Calculated properties

Q: What does r2SCAN+rVV10 give for the (100) surface of Si0.5Ge0.5, reconstructed p(2×2) with buckled dimers and initially bare, after adsorbing 13.1 H per square nanometre (1.23 nm^2 surface supercell) (remark: a rebuilt layer, which a real surface needn't reach; from a provisional projection; one random arrangement of the alloy)?
A: The bond-averaged H-Si ICOHP for added H atoms with Si coordination number 1 is -6.09 eV and the mean hydrogen–silicon bond order (ICOBI) for added hydrogen bound to 1 Si is 0.94.

Task: estimate the r2SCAN+rVV10 result for initially bare Si(111)-(2×2) adatom–rest-atom surface after adsorption of 2.0 HCl per nm² (1.53 nm^2 surface supercell) (remark: a rebuilt layer, which a real surface needn't reach; from a provisional projection).
Answer: bond-averaged H-Si ICOHP for added H atoms with Si coordination number 1 -5.96 eV and mean hydrogen–silicon bond order (ICOBI) for added hydrogen bound to 1 Si 0.94